Computed values

| compound | space group | case | method | remark | enthalpy of formation [eV/atom] |
|---|---|---|---|---|---|
| ordered In₀.₇₅Ga₀.₂₅Se | Cm, no. 8 | two-dimensional crystal, 1 ML | LDA | doubtful: it includes the strain energy of another functional's geometry | -0.46 |